GaAl$_{2}$N$_{3}$ [No. 44], -0.75% axial strain in the [001] direction; GGA-PBEsol; ε(0) 9
CdZn6S7 [R3m]; GGA-PBEsol; ε(0) 9
DyAlO$_{3}$ [No. 167]; HSE; calculated E$_{g}$ 5.8 eV
Hf4S5Te3 [Pm], +1.6% uniaxial strain along [100], other dimensions held; r²SCAN+D3(BJ); DOS within ~0.4 eV of E$_{F}$ 0.118 states/eV per atom; energy relative to the unstrained structure 2.309 meV/atom; longitudinal stress in uniaxial tension (+) or compression (−) 1.777 GPa
Hf2ZrCN2 [Fmmm]; r²SCAN+SOC; calculated E$_{g}$ 0.0 eV
PdCuZn [No. 107]; r²SCAN+rVV10; ΔE$_{f}$ -0.3 eV atom⁻¹
CsAgBr$_{2}$ [No. 166]; PET-OMAD-S (machine-learned potential); ΔE$_{f}$ -1.1 eV atom⁻¹
Ruddlesden-Popper Sr$_{3}$Fe$_{2}$O$_{6}$ [No. 139]; GGA-PBEsol (remark: not the ground state); volume 13 Å³ per atom
AlGa3Te6 [P1]; B3LYP; volume 35 Å³ per atom
Mg$_{2}$CdHgS$_{2}$Se$_{2}$ [No. 25]; r²SCAN; lowest ω$_{opt}$(Γ) (< 0 if imaginary) 30.60 1/cm; average high-frequency dielectric constant 5.460; orientationally averaged refractive index in the long-wavelength limit 2.337
CaCdZn$_{2}$S$_{4}$ [No. 38], -0.75% axial strain in the [100] direction; r²SCAN+D4; average high-frequency dielectric constant 5.019; orientationally averaged refractive index in the long-wavelength limit 2.240
Cu$_{2}$MnZrO$_{4}$ [No. 38]; GGA-PBEsol; ΔE$_{f}$ -1.5 eV atom⁻¹